DFT results

Within r2SCAN+D3(BJ), Hf4Se7S [Pm] is found to have a volume of 25.2 Å³/atom.